DFT results

CuAgCs2Br4 (#70); r²SCAN+rVV10; electron mass (along b) 0.36 m_e; electron mass (along a) 0.36 m_e; electron mass (along c) 0.37 m_e
Li3Sr3La5O12 (Pm); r2SCAN; electron mass (along b) 0.74 m_e; electron mass (along a) 0.77 m_e; electron mass (along c) 12 m_e
NbFr2Br4Cl2 (#139); r²SCAN+rVV10; electron mass (in the ab plane) 3.6 m_e; electron mass (along c) 2.0 m_e
IrMnZnO6 (#163); r²SCAN+U; electron mass (in the ab plane) 2.7 m_e; electron mass (along c) 4.9 m_e
Ta3YSe6 (#182); r2SCAN; electron mass (in the ab plane) 0.80 m_e; electron mass (along c) 0.57 m_e
TlCs2SbF6 (#146); r2SCAN; electron mass (in the ab plane) 0.81 m_e; electron mass (along c) 0.80 m_e
NiRa2Te3O12 (#166); r²SCAN+U; electron mass (in the ab plane) 0.40 m_e; electron mass (along c) 0.38 m_e
WLa3N5 (#140); r2SCAN; electron mass (in the ab plane) 1.4 m_e; electron mass (along c) 1.7 m_e
nickelbischofite (NiCl2·6H2O); r²SCAN+U+rVV10; electron mass (at 17° from the normal to the bc plane) 49 m_e
CdSb2 (#33); r²SCAN+rVV10; electron mass (along c) 0.16 m_e; electron mass (along b) 0.17 m_e; electron mass (along a) 0.18 m_e
Fe2TlNaBr8 (#12); r²SCAN+U+rVV10; electron mass (along a) 41 m_e; electron mass (along b) 43 m_e
Ag2As2O7 (#15); r2SCAN; electron mass (along b) 1.2 m_e; electron mass (along c) 5.8 m_e
C5H6NO7V3 (#4); r²SCAN+rVV10; electron mass (along b) 18 m_e
MnBi2Te4 (#12); r²SCAN+rVV10; electron mass (along b) 0.51 m_e; electron mass (at 7° from [10−1]) 0.66 m_e; electron mass (at 16° from [101]) 0.76 m_e
La2O5C (#40); r2SCAN; electron mass (along b) 1.1 m_e; electron mass (along c) 1.2 m_e; electron mass (along a) 3.9 m_e
Cs2CuC2O6 (#12); r2SCAN; electron mass (along b) 0.93 m_e